Calculated properties

According to PBE+U, Zn-site In in hexagonal KZnP in P6<sub>3</sub>/mmc (1-in-8 doping, with -1% equibiaxial strain parallel to (0001)) (remark: doubtful: the moment doesn't fit the electron count, so bands are partly filled on this k-mesh) has a net spin magnetization integrated over the cell of 0.693 μB and a maximum local spin moment of 0.103 μB.

At the PET-OMat-S (machine-learned potential) level, a neutral I vacancy defect in trigonal HfAsI in P3m1 (biaxially strained by -1% in the (0001) plane (ordered-cell indices), supercell of 27 atoms, chemical potentials of the pure elements) (remark: doubtful: it includes the strain energy of another functional's geometry) shows a formation enthalpy of 2.23 eV.

According to PBEsol, a (100) slab of monoclinic FePtPd<sub>2</sub>Ni<sub>2</sub> in C2 (8.7 Å thick film) has a calculated band gap of 0.00 eV.

According to PBE0, a sheet of MgMnZn2Cl8 has an electron affinity of 2.75 eV.